First-principles data

compound & symmetry & system & theory & remark & result & lab value \\
\hline
MoRu & P-6m2 & biaxial ε$_{∥}$ = +1.6%, (0001) plane & DFT (PBEsol) & - & unit-cell parameter a 2.783 Å; cell length c 4.356 Å; density ρ 11.19 g/cc; avg. NN distance r$_{NN}$ 2.707 Å; shortest Mo–X distance (X in the first shell) 2.707 Å; distance from molybdenum to the furthest atom in its first coordination sphere 2.783 Å & - \\
MnSe & - & sheet, on the lattice of FeSe & DFT-LDA & - & largest atomic spin magnetic moment 1.389 Bohr magnetons & - \\
AlAs$_{6}$In$_{5}$ & P-4m2 & at 6 GPa & r2SCAN meta-GGA & - & volume per atom 25.3 Å³/atom & - \\
AlAs$_{2}$Ga$_{3}$P$_{2}$ & Cm & -1.5% strain applied along the [001] axis & PET-OMat-S+D3(BJ) (machine-learned potential) & - & strain energy per atom 1.680 meV/atom; uniaxial normal stress (compression negative) -1.687 GPa & - \\
PbAl2SnO6 & Fm-3m & - & DFT-LDA & - & computed E$_{g}$ 0.00 eV & - \\
AgCu$_{4}$NiSn$_{2}$ & Pm & - & MACE-MPA-0 (machine-learned potential) & without LO-TO splitting & highest-frequency Γ mode without LO–TO splitting 188 cm-1 & - \\
33R-SiC & R3m & - & HSE06 hybrid DFT & - & computed smallest valence-to-conduction band gap at the same k-point 4.164 eV & SiC (3C, F-43m): smallest direct gap = 6.0 eV (298 K) \\
TaSbO5 & I4mm & at 20 GPa & DFT (PBEsol) & - & volume per atom 15.5 Å³/atom & - \\
stannite-type CdCu$_{2}$SiTe$_{4}$ & - & +2.4% strain applied along the [110] axis & DFT (PBEsol) & - & computed smallest valence-to-conduction band gap at the same k-point 0.242 eV & - \\
PtSn4-type IrSn$_{4}$ & - & (001) in-plane biaxial strain of +1.5%, no out-of-plane cell relaxation & r2SCAN+SOC & - & DOS within ~0.2 eV of E$_{F}$ 0.371 states/eV per atom & - \\
TiMo4Cr3N8 & P3m1 & -4.5% biaxial strain in the (0001) plane & DFT (PBEsol) & - & volume per atom 8.5 Å³/atom & - \\
AlRu$_{8}$W$_{3}$ & R3m & - & DFT (PBEsol) & - & DOS within ~0.4 eV of E$_{F}$ 1.157 states/eV per atom & - \\
CaSn & Cmcm & -2% strain applied along the [001] axis & DFT (PBE) & doubtful & Fermi-surface average of v$_{F}$ 3.970 10⁵ m/s & - \\
Si$_{6}$Ta$_{2}$Ti & C222 & -1% strain applied along the [010] axis & DFT (PBE) & - & DOS within ~0.2 eV of E$_{F}$ 0.232 states/eV per atom & - \\
CoNi$_{2}$Pd & I-4m2 & - & PET-OMat-S (machine-learned potential) & - & wavenumber of the lowest-lying optical phonon at the Brillouin zone centre (negative if imaginary) 156.0 cm-1 & - \\
YAl2N3 & C2/c & - & DFT (PBEsol) & - & computed E$_{g}$ 1.58 eV & - \\